Calculated properties

When a N_O center in ferroelectric orthorhombic hafnia (3-coordinate O site, mean O–Hf bond length 2.10 Å, spin-only moments 0 μB (charge +1) and 1 μB (charge 0)) is calculated with DD-r2SCAN (remark: a lower electronic state was found; the carrier changes its orbital on the way; one vibration describes it poorly; such barriers missed their lab check, and real ones can be far lower), the classical capture barrier from the configuration-coordinate curves (hole capture at charge 0) is 0.02 eV. We ran HISS on a B_Ga-Li_Ga pair in wurtzite gallium nitride in P63mc, No. 186 (μ_tot(q = -1) = 1 μB, μ_tot(q = -2) = 0 μB) (remark: from an extrapolated curve; such barriers missed their lab check, and real ones can be far lower) and found that its classical capture barrier from the configuration-coordinate curves (hole capture at charge -2) is 0.28 eV. When C on O's site next to interstitial H in HfZrO4 in Pc (on the O site with 2 Hf + 1 Zr neighbours at a mean 2.11 Å, net spin 1 μB at charge 0 and 0 μB at charge -1, in a metastable form at charge -1) is calculated with r2SCAN (remark: one charge is never the lowest (negative U); the host also self-traps holes; from an extrapolated curve; such barriers missed their lab check, and real ones can be far lower), the classical capture barrier from the configuration-coordinate curves (hole capture at charge -1) is 0.38 eV. When a V_In-H_i pair in IGZO in P2/m, No. 10 (cation-ordered structure, In site coordinated by 6 O, average distance 2.19 Å, total magnetic moment 1 μB for q = +1 and 0 μB for q = 0) is calculated with HISS (remark: one charge is never the lowest (negative U); from an extrapolated curve; such barriers missed their lab check, and real ones can be far lower), the classical capture barrier from the configuration-coordinate curves (hole capture at charge 0) is 0.02 eV. When a F_O-V_Ga pair in monoclinic gallium(III) oxide (Ga site with 4 O neighbours at a mean 1.84 Å and O site with 3 Ga neighbours at a mean 1.91 Å, magnetic moment 1 μ_B at q = -1 and 0 μ_B at q = -2, metastable configuration at q = -2) is calculated with HSE06 (remark: the host also self-traps holes; from an extrapolated curve; such barriers missed their lab check, and real ones can be far lower), the classical capture barrier from the configuration-coordinate curves (hole capture at charge -2) is 0.26 eV. When Cr on Zn's site in wurtzite ZnO in P63mc (net spin 2 μB at charge +2 and 3 μB at charge +1) is calculated with DD-r2SCAN (remark: from an extrapolated curve; such barriers missed their lab check, and real ones can be far lower), the classical capture barrier from the configuration-coordinate curves (electron capture at charge +2) is 0.02 eV. When a Pt_Al center in wurtzite aluminum nitride (μ_tot(q = -1) = 2 μB, μ_tot(q = -2) = 1 μB) is calculated with HISS (remark: such barriers missed their lab check, and real ones can be far lower), the classical capture barrier from the configuration-coordinate curves (electron capture at charge -1) is 2.50 eV and the Marcus capture barrier (electron capture at charge -1) is 0.81 eV. When a C_B center in cubic boron nitride (μ_tot(q = +1) = 0 μB, μ_tot(q = 0) = 1 μB) is calculated with r2SCAN (remark: one charge is never the lowest (negative U); from an extrapolated curve; such barriers missed their lab check, and real ones can be far lower), the classical capture barrier from the configuration-coordinate curves (electron capture at charge +1) is 0.32 eV, the Marcus capture barrier (electron capture at charge +1) is 0.26 eV and the Marcus capture barrier (hole capture at charge 0) is 0.98 eV.